DFT results

wurtzite AlN (P63mc), Os on Al's site, charge +2, spin 1/2, about Cs symmetry, nucleus: N with 1 Os at 1.88 Å and 3 Al at 1.95 to 1.98 Å, 1.88 Å from the atom with the most spin, mean of 2 alike; PBEsol on HSE06 geometries; isotropic hyperfine parameter A_iso of ¹⁴N: -0.27 MHz; ¹⁴N anisotropic hyperfine constant b (A∥ = a + 2b): 4.97 MHz; C_Q(¹⁴N): 1.28 MHz; net spin within the atom's Voronoi cell: 0.094 electrons
BN (F-43m), Si on B's site next to Si on B's site, charge +1, spin 1/2, about C2v symmetry, nucleus: N with 3 B at 1.55 to 1.57 Å and 1 Si at 1.70 Å, 1.7 Å from the atom with the most spin, mean of 4 alike; PBEsol on HSE06 geometries; isotropic hyperfine parameter A_iso of ¹⁴N: 14.7 MHz; ¹⁴N anisotropic hyperfine constant b (A∥ = a + 2b): 1.52 MHz; C_Q(¹⁴N): -0.62 MHz; net spin within the atom's Voronoi cell: 0.035 electrons
α-GaN, pair made of substitutional Be on the Ga site and substitutional Ca on the Ga site, charge -1, spin 1/2, about C1 symmetry, nucleus: N with 1 Be at 1.79 Å and 3 Ga at 1.94 to 1.95 Å, 2.65 Å from the atom with the most spin; r2SCAN on HSE06 geometries (remark: in a test radical the isotropic part was over 25% off the all-electron value); isotropic hyperfine parameter A_iso of ¹⁴N: 17.6 MHz; ¹⁴N anisotropic hyperfine constant b (A∥ = a + 2b): 5.49 MHz